Computed values

Task: estimate the PBEsol result for BiSb3Ge2O10 (space group P1) (remark: doubtful: the cell and its end members may not have kept one structure).
Answer: E_mix (ref. Bi2GeO5 and Sb2GeO5, both Cmc21) -1.484 meV/atom